Simulation summary

We ran RPBE on Bi diffusion along the symmetrical [1-10] tilt boundary (Σ = 3, (111) boundary plane) in face-centred cubic Cu (remark: the same calculation in r2SCAN missed its lab check) and found that its energy of substitutional Bi relative to the lowest-energy Bi configuration there is 0.00 eV and its relative stability of the Bi_Cu–V_Cu pair (energy above the most stable Bi state there) is 0.46 eV.